First-principles data

harmonic transition-state theory on r2SCAN+rVV10//rev-vdW-DF2 run on reaction Ir(C2H4)2(Cp)* → Ir(C2H4)2* + (Cp)* on Ir(100) (remark: the same calculation in rev-vdW-DF2 missed its lab check on barriers; DFT didn't follow the whole path) finished: decadic logarithm of the forward rate coefficient in s⁻¹ at 200 °C = 10.4, decadic logarithm of the forward rate coefficient in s⁻¹ at 300 °C = 10.7, decadic logarithm of the forward rate coefficient in s⁻¹ at 400 °C = 10.9, log10 of the reaction probability per gas-surface collision at 300 °C = 0.0